crystal, space group, case, theory, remark, result, experimental value
hexagonal Hf3Ir2RhAl3, "P-62m, No. 189", "(10-10)-oriented surface, 12.4 Å film", DFT-HSE06, -, theoretical band gap 0.0 eV, -
KNaLiRhH6, F-43m, -, DFT-r2SCAN, -, transverse speed of sound in a polycrystal 3.010 km/s; elastic Debye temperature 451.1 K, -
tetragonal K3NiO2, "P41212, No. 92", "neutral Vac_{K} defect (4-fold site), 24-atom cell", DFT-r2SCAN, -, net spin moment of the cell 5 μB; largest spin moment on one atom 1.001 μB, -
cubic Cs2TlMnCl6, "Fm-3m, No. 225", "(1 1 0)-oriented surface, 14.9 Å film", DFT-PBEsol, -, mean distance to the nearest neighbour 2.643 Å; distance between the film's outermost nuclei 14.08 Å; shortest distance between two atoms 2.246 Å, -
rock-salt GaN, Fm-3m, "(110) surface, 13.4 Å film", HSE12, -, electron affinity 4.1 eV, GaN (P63mc): electron affinity 4.1 eV (n-type)
InGaPAs, P-4m2, -, GW (G0W0@r2SCAN), -, theoretical widest gap near the Fermi level 1.288 eV; theoretical gap between filled and empty levels 1.288 eV, -
HgF2, Fm-3m, "(110) surface, 15.7 Å film", DFT-r2SCAN, -, theoretical band gap 1.6 eV, -
La4AgZn2Al, R-3m, "Sn substituting for Al, 1 in 4", DFT-r2SCAN, -, substitution energy -0.8 eV, -
Ba5SbP2, Fmmm, "neutral Ba vacancy (4-fold site), 32-atom cell", DFT-HSE06, -, density of states within about 0.4 eV of the Fermi level 0.321 states/eV per atom, -
tetragonal LiYS2, "I41/amd, No. 141", "(1 0 0)-oriented surface, 10.8 Å film", WC, -, electron affinity 3.2 eV, -
tetragonal PdZn3, "I4/mmm, No. 139", "(1 0 0)-oriented surface, 3.8 Å film", DFT-HSE06, doubtful, density of states within about 0.2 eV of the Fermi level 0.362 states/eV per atom, -
orthorhombic W2Mo2Ir3Pt, "Pmm2, No. 25", "neutral Vac_{W} defect, 32-atom cell", r2SCAN+rVV10, -, density of states within about 0.4 eV of the Fermi level 0.659 states/eV per atom, -
tetragonal Mg2PdGa8, "P4/mmm, No. 123", "neutral Pd_{Mg} defect, 33-atom cell", DFT-r2SCAN, -, mean outward shift of the defect site's first shell of neighbours -0.016 Å; largest shift of a host atom 0.203 Å, -
rhombohedral YNi2Ga, "R-3m, No. 166", -, MACE-MPA-0 (machine-learned potential), -, volume 17 Å³ per atom, -
orthorhombic RuAg6IrPd, "Imm2, No. 44", -, SevenNet-l3i5 (machine-learned potential), -, transverse speed of sound in a polycrystal 1.576 km/s; elastic Debye temperature 205.3 K, -
trigonal CsMgTlCl6, "P312, No. 149", "Se_{Cl} defect, 1 in 18", AM05, -, net spin moment of the cell 1 μB; largest spin moment on one atom 0.541 μB, -